Computed values

crystal & space group & theory & formation energy [eV/atom] \\
\hline
Y2ScSi2 & Immm & DFT (r2SCAN) & -0.8 \\
CuPSe & Pbcn & DFT (r2SCAN) & -0.2 \\
BiBO3 & Cc & DFT (r2SCAN) & -2.0 \\
Al & P-3m1 & DFT (r2SCAN) & 0.1 \\
Ti6NiPd & Pm-3 & DFT-PBEsol & -0.3 \\
TlRh3O6 & Cmcm & DFT (r2SCAN) & -0.9 \\
ScCoSb & F-43m & DFT (r2SCAN) & -0.6 \\
SrPt2O5 & P42/mnm & DFT (r2SCAN) & -1.3 \\
CsSr2GdSn12O16 & P3 & DFT (r2SCAN) & -1.8 \\
Sr2Ag2SeSF2 & Pmma & r2SCAN+rVV10 & -2.3 \\
Yb3Cd2As2Se2 & R-3m & DFT (r2SCAN) & -1.4 \\
Mg24Zn7RuO32 & Pm-3m & DFT (r2SCAN) & -2.6 \\